{"formula": "Se in place of Ge or Si at the interface of NiSi0.5Ge0.5(10-1) on Si0.5Ge0.5(111)", "case": "1.88×10¹⁴ per cm²", "xc": "r2SCAN meta-GGA", "remark": "an idealized interface; this method failed its lab check", "Schottky barrier height for electrons, φBn [eV]": 0.25, "valence-band Schottky barrier [eV]": 0.35}
{"formula": "junction between BaTiO3 and SrZrxHf1−xO3 (x = 0.5), coherently strained to (001)-oriented BaTiO3", "xc": "a dielectric-dependent hybrid+SOC", "barrier height for holes going from BaTiO3 to SrZr0.5Hf0.5O3 [eV]": 0.792, "calculated band gap of BaTiO3 [eV]": 3.187, "calculated band gap of SrZr0.5Hf0.5O3 [eV]": 6.088}
{"formula": "junction between LaAlxIn1−xO3 (x = 0.5) and SrSnxTi1−xO3 (x = 0.25), coherently strained to (001)-oriented LaAl0.5In0.5O3", "xc": "a dielectric-dependent hybrid+SOC", "barrier height for holes going from LaAl0.5In0.5O3 to SrSn0.25Ti0.75O3 [eV]": -0.007, "calculated band gap of LaAl0.5In0.5O3 [eV]": 6.271, "calculated band gap of SrSn0.25Ti0.75O3 [eV]": 3.750}
{"formula": "Pm-3m LaAlO3(110) on R-3m RbSmO2(10-14)", "xc": "r2SCAN+rVV10 with HSE06 band edges", "remark": "4f levels left out", "barrier height for holes going from LaAlO3 to RbSmO2 [eV]": -0.55, "barrier height for electrons going from RbSmO2 to LaAlO3 [eV]": -0.57}
{"formula": "amorphous Hf0.8La0.2O1.9/Si3Ge", "xc": "r2SCAN meta-GGA", "remark": "a learned potential made the glass; this method failed its lab check", "insulator density [g/cc]": 8.178, "ε_inf (insulator)": 4.008}
{"formula": "orthorhombic Ag2GeS3 (010) covered by orthorhombic InGaN2 (010) [wurtzite (10-10)]", "xc": "r2SCAN+rVV10", "work of separation per unit area [J/m²]": 1.24, "shortest interfacial contact distance [Å]": 1.85, "potential step due to the interface dipole [eV]": -0.35}
{"formula": "hexagonal Al5C3N (0001) covered by tetragonal NbO2 (100)", "xc": "r2SCAN+rVV10", "work of separation per unit area [J/m²]": 0.94, "shortest interfacial contact distance [Å]": 1.88, "potential step due to the interface dipole [eV]": -0.18}
{"formula": "a-SiO2/largely crystalline HfO2 stack with a dipole layer of 75% Sc/25% Zr oxide", "xc": "r2SCAN meta-GGA", "remark": "a learned potential made the glass", "ΔVth [V]": -0.124, "thickness increment Δt [Å]": 2.226, "energy per cation relative to the crystalline oxide [eV]": 0.237}
{"formula": "rhombohedral In6WO12 (0001) covered by hexagonal TaB2 (0001)", "xc": "r2SCAN+rVV10", "remark": "this method failed a lab check: work of separation", "work of separation per unit area [J/m²]": 2.86}
{"formula": "Cu_i at the SiO2/4H-SiC(0001) interface", "case": "sheet concentration of 1.74×10¹⁴ atoms/cm²", "xc": "r2SCAN meta-GGA", "remark": "energies inside the oxide are probably several eV too high; an idealized interface; this method failed its lab check", "ΔE of the interstitial in bulk 4H-SiC, referenced to the main interface site [eV]": 3.21, "relative energy of the interface interstitial (main interface site as zero) [eV]": 0.00, "interstitial energy in the SiO2 interior with respect to the main interface site [eV]": 0.44}
{"formula": "tetragonal PbTiO3 (100) covered by monoclinic As2Te3 (100)", "xc": "r2SCAN+rVV10", "work of separation per unit area [J/m²]": 0.29, "shortest interfacial contact distance [Å]": 2.92, "potential step due to the interface dipole [eV]": -0.35}
{"formula": "amorphous Ga0.6Sr0.4O1.3/GaN", "xc": "r2SCAN with hybrid band edges", "remark": "a learned potential made the glass; this method failed a lab check: barrier for electrons", "conduction band offset (CBO, Ga0.6Sr0.4O1.3 relative to GaN) [eV]": 0.824}
{"formula": "O as an interstitial at the interface of CoSi2(001) on Si(001), with half a plane of Co", "case": "0.84×10¹⁴ per cm²", "xc": "r2SCAN meta-GGA", "remark": "the contact is strongly strained; an idealized interface; this method failed its lab check", "interface segregation energy E_seg with respect to bulk Si [eV]": -0.37, "dopant energy at the interface relative to that in bulk CoSi2 [eV]": -1.64}
{"formula": "tetragonal Pt3Ge (101) on orthorhombic Ca3VN3 (010)", "xc": "r2SCAN+rVV10 with HSE06 band edges", "remark": "this method failed a lab check: a barrier's change between two metals on one substrate", "n-type Schottky barrier [eV]": 1.22, "p-type Schottky barrier [eV]": 0.68}
{"formula": "Rh in contact with Si (111)", "xc": "r2SCAN with HSE06 band edges", "n-type Schottky barrier [eV]": 0.59, "p-type Schottky barrier [eV]": 0.53, "measured": "Rh on Si: Schottky barrier for electrons = 0.72 eV (300 K, n-type, highest reported value)"}
{"formula": "TiPt8 in contact with CdSe (0001)", "xc": "r2SCAN with HSE06 band edges", "remark": "this method failed its lab check", "n-type Schottky barrier [eV]": -0.17, "p-type Schottky barrier [eV]": 1.58}
{"formula": "CoSn2 in contact with InP (001)", "xc": "r2SCAN with HSE06 band edges", "remark": "this method failed its lab check", "n-type Schottky barrier [eV]": 0.40, "p-type Schottky barrier [eV]": 0.93}
{"formula": "P63/mmc Ti3SiC2(0001) on P-4m2 AlInP2(112) [zincblende (110)]", "xc": "r2SCAN+rVV10 with HSE06 band edges", "remark": "this method failed a lab check: a barrier's change between two metals on one substrate", "n-type Schottky barrier [eV]": 0.82, "p-type Schottky barrier [eV]": 1.37}
{"formula": "P3221 SiO2(01-11) on Fm-3m PbS(110)", "xc": "r2SCAN+rVV10 with HSE06 band edges", "barrier height for holes going from SiO2 to PbS [eV]": -3.57}
{"formula": "pyrochlore La2Zr2O7 (110) covered by tetragonal Ba2HfS4 (110)", "xc": "r2SCAN+rVV10", "work of separation per unit area [J/m²]": 0.77, "shortest interfacial contact distance [Å]": 1.94, "potential step due to the interface dipole [eV]": 1.27}
{"formula": "triclinic In4Sn3O12 (001) covered by tetragonal TiAl (101)", "xc": "r2SCAN+rVV10", "shortest interfacial contact distance [Å]": 1.75, "potential step due to the interface dipole [eV]": -0.42}
{"formula": "cubic ScAl3 (110) on orthorhombic Rh2S3 (100)", "xc": "r2SCAN+rVV10 with HSE06 band edges", "remark": "this method failed a lab check: a barrier's change between two metals on one substrate", "n-type Schottky barrier [eV]": 0.47, "p-type Schottky barrier [eV]": 0.67}
{"formula": "Rh2Sb in contact with β-Ga2O3 (-201)", "xc": "r2SCAN meta-GGA", "interfacial energy γ [J/m²]": 1.65}
{"formula": "LuHCl in bilayer form", "xc": "r2SCAN+rVV10", "separation energy per unit area [J/m²]": 0.239, "interlayer sliding stiffness [GPa/nm]": 12.5, "van der Waals gap (nucleus to nucleus) [Å]": 3.002}
{"formula": "Pd3Pb in contact with ZnO (0001)", "xc": "r2SCAN meta-GGA", "interfacial energy γ [J/m²]": 1.09}
{"formula": "crystalline HfAlC2/amorphous HfO2 gate stack, with 2 interfacial O atoms per nm²", "xc": "r2SCAN meta-GGA", "remark": "a learned potential made the glass; this method failed its lab check", "eWF [eV]": 3.448}
{"formula": "Cu (111)/Ti-terminated 211 MAX-type Ti2AlC (0001)", "xc": "r2SCAN+rVV10", "interlayer distance at the interface [Å]": 2.25}
{"formula": "rhombohedral AlF3 (10-14)/chalcopyrite CuAlTe2 (110)", "xc": "r2SCAN+rVV10 with HSE06 band edges", "barrier height for holes going from AlF3 to CuAlTe2 [eV]": -7.42, "barrier height for electrons going from CuAlTe2 to AlF3 [eV]": 1.21}
{"formula": "crystalline Ti3YN4 on amorphous HfO2 with 7 O/nm² between them", "xc": "r2SCAN with HSE06 band edges", "remark": "a learned potential made the glass; doubtful", "p-type Schottky barrier [eV]": 2.671}
{"formula": "Cd on InGaP2(110)", "xc": "r2SCAN meta-GGA", "interfacial energy γ [J/m²]": 0.55}
{"formula": "C2/m Pt3Si(10-1) on Pnma MoO3(100)", "xc": "r2SCAN+rVV10 with HSE06 band edges", "remark": "this method failed a lab check: a barrier's change between two metals on one substrate", "n-type Schottky barrier [eV]": 0.27, "p-type Schottky barrier [eV]": 2.93}
{"formula": "VRh3 in contact with AlN (0001)", "xc": "r2SCAN with HSE06 band edges", "remark": "this method failed its lab check", "n-type Schottky barrier [eV]": 3.18, "p-type Schottky barrier [eV]": 2.43}